r2SCAN on HSE06 geometries gives a silver-on-silicon substitution in 4H-SiC (4H polytype, charge -1, spin 1, on the hexagonal site of Si, about C3v symmetry) a net spin on all the Ag atoms of 0.34 electrons, a net spin on all the C atoms of 1.53 electrons and a net spin on all the Si atoms of 0.13 electrons. dielectric-dependent r2SCAN hybrid on r2SCAN geometries predicts that substitutional Ge on the Ga site at the As-core undissociated 60° dislocation in GaAs [F4̄3m] (Burgers vector 1/2⟨110⟩, line along ⟨110⟩, glide plane (111), core structure: glide set, with a 5/7 ring and a single period, one defect per 16.0 Å of line) (remark: the same calculation in r2SCAN missed its lab check in Si; includes the potential of a charged line, which depends on the cell) has a binding energy to the dislocation (positive if they attract, charge +1) of 0.45 eV. HSE06 (relaxed in HSE06) predicts that an O vacancy filled by one H in amorphous In-Sn-Zn oxide, In:Sn:Zn atomic ratio 1:1:1 (remark: a learned potential made the glass; not checked against measurements; in r2SCAN it would probably ionise first at some sites) has a standard deviation over sites of the lowest single-hop barrier (charge +1, from H on metal to a hydroxyl) of 0.35 eV and a standard deviation over sites of the lowest single-hop barrier (charge +1, H moves among the metals) of 0.48 eV. r²SCAN predicts that the oxygen vacancy complexed with hydrogen in the vicinity of the interface of amorphous Al₂O₃ with bixbyite-type In₂O₃(001) (0.0 Å into the amorphous Al2O3 from interface 2) (remark: one site in one model; includes a wider rearrangement of the stack; a lower structure may be missing; the passivant doesn't stay bonded at the defect; not checked against measurements) has a passivation reaction energy (negative if exothermic) exchanging atoms with H2 molecules (Fermi level at mid-gap of bixbyite In2O3) of -1.42 eV. HSE gives a defect pair of a silicon-on-hafnium substitution and a tungsten-on-hafnium substitution in monoclinic HfO₂ [P2₁/c] (net spin 1 μB at charge -1 and 2 μB at charge -2, in a metastable form at charge -1) (remark: may be a broken-symmetry spin state; the host also self-traps holes; such energies were too low in their lab check) a vertical emission energy if radiative (hole capture at charge -2) of 3.48 eV. r²SCAN gives aluminum substituted on an Mo site at the coincidence interface of tetragonal MoSi₂(110) with ruthenium(0001) (substituting on the most compressed Mo site, one solute atom per 1.24 nm², matched at 7:19 surface cells, rotated by 4.2°, Ru strained by 1.6% and 1.3%) (remark: not checked against measurements; an idealized interface, with no sites tried inside the Ru; a lower structure may exist; a lower, rearranged form isn't counted) a segregation energy from a substitutional site in bulk MoSi2 (negative if bound) of -2.04 eV. PBEsol on rescaled r2SCAN geometries gives an unsupported (0001) film with a thickness of 0.65 nm, made of Os [P6₃/mmc] (3 atomic layers, with 7.7 N atoms/nm² adsorbed in an ordered layer on the top face, 300 K, current along [1-100]) (remark: not checked against measurements) a ballistic conductance per width of 10.8 G₀/nm, a ballistic conductance per cross-sectional area of 1.30 ×10¹⁵ S/m², a ratio to the bulk's ballistic conductance per area of 1.14, a ratio to the bulk's conductivity (at the same constant relaxation time) of 0.690 and a ratio to the clean film's ballistic conductance (along the same crystal direction) of 0.879. GGA-PBEsol predicts that perovskite-type RbNbO₃ [Amm2] (remark: the same calculation in r2SCAN+rVV10 missed its lab check; the perovskite cell is probably only metastable; a very soft mode makes the permittivity uncertain along one axis; the soft mode is very sensitive to the pseudopotentials; the cell is polar, so this may be a frozen ferroelectric's response; one mode may be slightly unstable) has a static permittivity (at 0 K) of 444.0. LAK with a full core hole on r2SCAN geometries predicts that an O atom (of a hydroxyl; neighbours Ga at 1.86 Å (which has 5 O), In at 2.26 Å (6 O); H at 0.982 Å; 0.98 Å from the defect) at interstitial H (charge +1; as a hydroxyl; nearest metals Ga at 2.3 Å, Ga at 2.5 Å, Ga at 2.7 Å, In at 2.9 Å and In at 3.1 Å) in amorphous In-Ga oxide (In:Ga = 1:5) (1 eV broadening, energy scale calibrated to ZnO's measured peak) (remark: such values missed their lab check; a learned potential made the glass) has an onset of the O K-edge absorption (where the cross-section reaches 0.25 Mb) of 533.55 eV, a centroid of the O K-edge absorption (over 528 to 548 eV) of 539.69 eV and a peak energy of the O K-edge absorption (the only peak) of 537.7 eV. PBEsol at r2SCAN's lattice predicts that Si on Hf's site next to a vacancy of O in HfSiO4 [I41/amd] (charge -2, C1 symmetry) has a mean distance from Si to 2 O neighbours (for the defect's Si) of 1.951 Å. ωB97M-V/SMD//B3LYP-D4 gives the aqueous cleavage of the Ti-N bond of TiF3-NH2 (a cluster model of the oxidised surface of a nitride of Ti) by HO2⁻ (keeping its O-O bond) (3 further explicit waters, etchant at 1 mol/L, a path on which the metal first binds the new group) (remark: this method missed its lab check; the change with temperature is unreliable; the metal has fewer neighbors than in many solids, so may react far more easily than its film; the metal may hold too few waters; ωB97M-V's barriers on metals are below measured ones) a Gibbs energy barrier at 80 °C (largest rise from the reactants or any minimum reached first) of 38.8 kJ/mol and a log10 of the Eyring rate per bond in s⁻¹ (80 °C, 1 mol/L of etchant) of 7.1. LAK on r2SCAN geometries gives an O atom (bonded to 1 In, 1 Ga and 2 Zn; 3.85 Å from the defect) at an O vacancy holding two H (charge +2; as one H on metal and a hydroxyl; the missing O was bonded to 3 Ga; nearest metals Ga at 1.5 Å, Zn at 2.9 Å, Ga at 3.0 Å, Ga at 3.0 Å and Ga at 3.0 Å) in amorphous indium gallium zinc oxide with an atomic ratio of In:Ga:Zn = 1:4:1 (remark: such values missed their lab check; a learned potential made the glass; includes a lasting rearrangement of the glass) a quadrupole coupling C_Q of ¹⁷O of -2.38 MHz.